{"formula": "CoSi₂(111) without adsorbates, its outer trilayer consisting of one Co plane between two Si planes", "case": "I atom (in I3Ti; bonded to Ti, and to Co and Si of the surface) of reacted TiI4 (split into I3Ti (on Co and Si) and I (on Co and Si)), surface coverage 0.91 nm⁻²", "xc": "r2SCAN ΔSCF on r2SCAN+rVV10 geometries", "remark": "not checked against measurements; other products may be lower", "core-level I 3d5/2 binding-energy shift (relative to I bonded to Ti in gaseous titanium tetraiodide, after adding the adsorbate-free surface's work function) [eV]": -1.28, "initial-state part of the I 3d5/2 shift (relative to I bonded to Ti in gaseous titanium tetraiodide, after adding the adsorbate-free surface's work function) [eV]": 1.02, "final-state (screening) part of the I 3d5/2 shift (relative to I bonded to Ti in gaseous titanium tetraiodide, after adding the adsorbate-free surface's work function) [eV]": -2.30}